Calculated properties

monoclinic In3AlGaN2Sb3(010) slab (No. 8), thickness t = 4.0 Å
functional: GGA-PBE
mean NN distance: 2.192 angstrom
film thickness t from the outermost nuclear positions: 4.493 angstrom
closest atom–atom distance: 1.826 angstrom

monoclinic ordered W0.25Mo0.75Te2 (No. 6), Sb-for-Te substitution (Sb_Te) (site 1 of 8), 1 out of 16
functional: SevenNet-l3i5 (machine-learned potential)
remark: doubtful: it includes the strain energy of another functional's geometry
substitution energy E_sub: 0.80 eV

rhombohedral VTaC2 (No. 166), neutral vanadium vacancy (Vac_V), 28-atom simulation cell
functional: r²SCAN
N(E) within ~0.4 eV of EF: 0.357 states/eV per atom

NiAs-type SnCu (P63/mmc), (10-10) surface, 3.5 Å film
functional: WC
remark: doubtful: it includes the strain energy of another functional's geometry
E_surf: 1.00 J m-2

rhombohedral ScGaO3 (No. 161), neutral Li in an interstitial position (Li_i), 40-atom supercell, referenced to the pure elements
functional: GGA-PBEsol
formation energy: 1.22 eV

monoclinic ordered Sb2S0.5SeTe1.5 (No. 8), sheet, 3L
functional: PBE+D3(BJ)
mean NN distance: 2.875 angstrom
z_max − z_min of the atomic positions: 26.72 angstrom
average interlayer spacing: 9.701 angstrom

SnSi4C5 (I-4m2), neutral Si-on-C antisite (site 1 of 3), 50-atom cell
functional: GGA-PBE
average outward displacement of the defect's nearest neighbors: 0.264 angstrom
max. displacement of host atoms: 0.264 angstrom

Cd3HgZn2Te6 (P1)
functional: Stillinger-Weber (force field)
volume: 32.0 Å^3/atom

WRuN (P4/nmm)
functional: MACE-MPA-0 (machine-learned potential)
volume: 11.5 Å^3/atom

monoclinic GeSi2O6 (No. 5), Al-for-Si substitution (Al_Si), 12.5% Al substitution
functional: GGA-PBE
calculated widest band gap in the vicinity of the Fermi level: 4.326 eV
calculated occupied-unoccupied gap: 0.019 eV

monoclinic AsP (No. 5), sheet, 1 ML
functional: PBE+rVV10L
remark: doubtful: it includes the strain energy of another functional's geometry
E_f: 0.14 eV/atom

Cs2GeCS (P-6m2), (11-20) surface, 7.1 Å film
functional: GGA-PBE
vacuum work function: 3.57 eV

hexagonal Na2ZnTaO4 (No. 187)
functional: r²SCAN
lattice parameter a: 3.517 angstrom
c lattice constant: 10.25 angstrom

rock salt lead selenide (No. 225), As-for-Se substitution (As_Se), 1 out of 16
functional: GGA-PBE
lattice parameter a: 6.203 angstrom
mean distance between the dopant and its 6 nearest neighbours: 3.038 angstrom
relative variation of the volume per atom: -0.741 %

trigonal Ti2NbAl3(10-10) slab (No. 164), thickness t = 11.7 Å
functional: GGA-PBE
N(E) within ~0.2 eV of EF: 0.829 states/eV per atom

HfPtS4 (P2/m), sheet, 2 layers
functional: PBE+D3(BJ)
remark: doubtful: the cells may differ in a second way, such as a distortion that only some of them made, so their differences needn't come from the stated change
ionisation energy: 6.11 eV